First-principles data

When tetragonal CuNiCo2 [I-4m2] is calculated with OFR2 (remark: doubtful: it includes the strain energy of another functional's geometry), the formation enthalpy is 0.09 eV atom⁻¹. We ran r2SCAN on monoclinic Ga4Zn2Ag5 [C2/m] and found that its density of states within about 0.4 eV of the Fermi energy is 0.272 states/eV per atom. When Cd substituting for Zn (site 3 of 3) in Sr2Pd4Zn5 [Fmmm] (1 in 15) is calculated with PBEsol, the density of states within about 0.4 eV of the Fermi energy is 0.360 states/eV per atom. We ran HSE06 on Hf substituting for Ta in tetragonal RuNb2Ta2 [I4/mmm] (1 in 10) and found that its density of states within about 0.4 eV of the Fermi energy is 0.514 states/eV per atom.